DFT results

Calculations on tetragonal Ca2Ni3AlP4 (space group P-4m2, tetragonal) with DFT (r2SCAN) yield a Ni 3d PDOS per atom integrated over occupied states of 8.9, a DOS-weighted average of E − EF over occupied Ni 3d states of -2.51 eV, an Al 3p PDOS per atom integrated over occupied states of 2.2, a P 3p PDOS per atom integrated over occupied states of 4.0 and a DOS-weighted average of E − EF over occupied P 3p states of -4.64 eV.

With DFT (r2SCAN), we obtain for tetragonal MgSO4 (space group I-4, tetragonal) a S 3p PDOS per atom integrated over occupied states of 1.2, a mean energy of the filled sulfur 3p states measured from the valence band edge of -5.82 eV, an O 2p PDOS per atom integrated over occupied states of 5.0 and a mean energy of the filled oxygen 2p states measured from the valence band edge of -2.46 eV.